Computed values

## α-cristobalite SiO2(101) with 4.9 F per nm², top Si atom (originally bonded to 3 O and 1 F) carrying 1 NH2 (the surface has 1 F fewer), 1.63 nm² cell
r²SCAN+rVV10 results
Si Bader charge: 3.33 e
total Bader charge on the ligands: -0.77 e
outward displacement Δz of the silicon atom: 0.05 Å
shortest Si–surface bond length: 1.62 Å
remaining surface coordination of the Si atom, ligands excluded: 3

## 2H-molybdenum ditelluride, Si_i center
r²SCAN+rVV10 results
Bader charge on Si for defect charge state q = +1: 0.59 e
Bader charge on Si for defect charge state q = 0: 0.71 e

## YAG (YAG), Si_Al center, Wyckoff position 24d, coordinated by 4 O at an average distance of 1.77 Å
r²SCAN results
Bader charge on Si for defect charge state q = +1: 3.30 e

## HfZrO4 in P-1, interstitial Si, an ordered alloy
r²SCAN results
Bader charge on Si for defect charge state q = +4: 3.29 e
Bader charge on Si for defect charge state q = +2: 2.01 e
Bader charge on Si for defect charge state q = 0: 1.01 e

## 3R-MoS2 in R3m, Si on S's site, on the 3a site with 3 Mo neighbours at a mean 2.40 Å
r²SCAN+rVV10 results
Bader charge on Si for defect charge state q = -1: 0.15 e
Bader charge on Si for defect charge state q = -2: 0.05 e

## Si on Ti's site in a stack of monoclinic HfO2(010) between TiN(001) electrodes, in the electrode's outer plane at interface 1, at a site bonded to 5 N + 1 O, 9.4×10¹³ per cm²
HSE06 results
remark: one site in one model
Bader charge on Si: 3.09 e

## β-phase Si3N4(0001) with surface densities of 6.0 nm⁻² for fluorine and 6.0 nm⁻² for NH, top Si atom (originally bonded to 3 N and 1 F) carrying 1 HCOO (the surface has 1 F fewer), surface unit cell of 1.50 nm²
r²SCAN+rVV10 results
Si Bader charge: 3.25 e
total Bader charge on the ligands: -0.86 e
outward displacement Δz of the silicon atom: 0.01 Å
shortest Si–surface bond length: 1.70 Å
remaining surface coordination of the Si atom, ligands excluded: 3

## cuprite copper(I) oxide, Si_O center
r²SCAN results
Bader charge on Si for defect charge state q = +2: 0.44 e
Bader charge on Si for defect charge state q = +1: 0.31 e
Bader charge on Si for defect charge state q = 0: 1.36 e
Bader charge on Si for defect charge state q = -1: 0.49 e
Bader charge on Si for defect charge state q = -2: 0.50 e

## cubic yttria, Si_i center
r²SCAN results
Bader charge on Si for defect charge state q = +4: 3.29 e
Bader charge on Si for defect charge state q = +2: 1.81 e
Bader charge on Si for defect charge state q = 0: 0.52 e
Bader charge on Si for defect charge state q = -1: 0.04 e
Bader charge on Si for defect charge state q = -2: -0.66 e